Formula	Space group	Case	Theory	Result
InTlGeCl₃I₃	No. 160	-	TASK	theoretical lowest direct bandgap 0.475 eV
CuBiCl4	C2/m	-	PBE+D3(BJ)	formation energy per atom -0.78 eV/atom
ZnPbCl$_6$	-	nanosheet	PBEsol	effective mass of electrons 1.43 mₑ
TiTaC	P3m1	-	PBE	formation energy per atom -0.63 eV/atom
In$_2$GaAlP$_4$	P-4m2	with the lattice vectors of In$_2$GaAlAs$_4$	PET-OMat-S+D3(BJ) (machine-learned potential)	bulk elastic modulus 41 GPa
MnCo3	P-6m2	-	PBE	formation energy per atom 0.06 eV/atom
CaSnPbCl$_6$	P312	-	HSE03	theoretical lowest direct bandgap 3.576 eV
AuNaTe$_4$	P2/c	-	r2SCAN	m$_h$* (harmonic average over directions) 0.567 mₑ
PbZrO$_3$ (lead zirconate)	I4/mcm	-	PBE	effective mass of electrons 0.31 mₑ
Nd$_2$Au$_2$GaBi	P-6m2	-	PET-OMat-S (machine-learned potential)	formation energy per atom -0.68 eV/atom
VMoSe$_2$Te$_2$	-	nanosheet, with the lattice vectors of WMoSe$_2$Te$_2$	PBE	near-Fermi-level density of states (DOS, window half-width ≈ 0.2 eV) 0.553 states/eV per atom; spin polarisation of the electronic states near the Fermi level -36.06 %; highest spin magnetic moment among all atomic sites 0.725 μ_B
Pb$_4$SnS$_5$	I4/mmm	-	r2SCAN+rVV10	volume 25.8 Å³ per atom